First-principles data

TiPt2 in I4/mmm
functional: r2SCAN
formation energy: -0.91 eV per atom

Ge3TeSe2 in P3m1
functional: HSE06+D3
volume: 24.5 Å³ per atom